Crystal & Symmetry & System & Functional & Remark & Result \\
\hline
SrRuSb2 & P4/nmm, No. 129 & (100) surface, thickness t = 6.5 Å & r2SCAN+D3(BJ)-ATM & doubtful & DOS near E_F (about ±0.2 eV) 0.576 states/eV per atom \\
Mg2PdSn2 & I41/amd, No. 141 & (001) surface, thickness t = 4.9 Å & r2SCAN+D3(BJ)-ATM & doubtful & DOS near E_F (about ±0.2 eV) 0.511 states/eV per atom \\
Sc3RhGa3Si2 & P-62m, No. 189 & (10-10) surface, thickness t = 11.3 Å & DFT (PBEsol) & - & DOS near E_F (about ±0.2 eV) 0.422 states/eV per atom \\
Pd6CuGa5 & P2/m, No. 10 & (001) surface, thickness t = 12.3 Å & DFT (PBEsol) & - & DOS near E_F (about ±0.2 eV) 0.418 states/eV per atom \\
V2CuGa & P21/m & (010) surface, 9.4 Å film & vdW-DF3-opt1 & - & DOS near E_F (about ±0.2 eV) 0.772 states/eV per atom \\
CoRhAs2 & P21/m, No. 11 & (010) surface, thickness t = 3.5 Å & DFT (PBEsol) & doubtful & DOS near E_F (about ±0.2 eV) 0.618 states/eV per atom \\
Fe2PtPd & P4/mmm & (110) surface, 3.8 Å film & r2SCAN meta-GGA & doubtful & DOS near E_F (about ±0.2 eV) 0.863 states/eV per atom \\
Ca3NiAl3Si2 & P-62m, No. 189 & (10-10) surface, thickness t = 11.8 Å & r2SCAN+rVV10 & - & DOS near E_F (about ±0.2 eV) 0.572 states/eV per atom \\
Zr3CoAl3Sn2 & P-62m & (10-10) surface, 18.1 Å film & HSE06 hybrid DFT & - & DOS near E_F (about ±0.2 eV) 0.290 states/eV per atom; spin polarization P close to the Fermi level 9.98 %; largest atomic spin magnetic moment 1.471 μ_B \\
Ca3Ag2Zn & Cmmm, No. 65 & (100) surface, thickness t = 5.1 Å & HSE06 hybrid DFT & - & DOS near E_F (about ±0.2 eV) 0.652 states/eV per atom \\
TiPd2 & I4/mmm, No. 139 & (001) surface, thickness t = 17.2 Å & HSE06 hybrid DFT & - & DOS near E_F (about ±0.2 eV) 0.608 states/eV per atom \\
V3Mo2Rh & P4/mmm, No. 123 & (101) surface, thickness t = 8.6 Å & DFT-LDA & - & DOS near E_F (about ±0.2 eV) 1.031 states/eV per atom \\